DFT results

Task: estimate the HSE06 result for CsYMnCl<sub>6</sub> [P-31m, trigonal].
Answer: theoretical E<sub>gap</sub> 2.65 eV

Q: What does LDA give for VIn4 [Im-3m]?
A: The theoretical E<sub>gap</sub> is 0.00 eV.

Q: What does HSE06 give for Ir<sub>7</sub>Ni<sub>2</sub> [P-31m, trigonal] (on the lattice of Co7Ni2)?
A: The theoretical E<sub>gap</sub> is 0.00 eV.

Q: What does LDA give for C<sub>5</sub>H<sub>13</sub>O<sub>3</sub>P [P2<sub>1</sub>/c, monoclinic] (at 1 GPa)?
A: The theoretical E<sub>gap</sub> is 5.07 eV.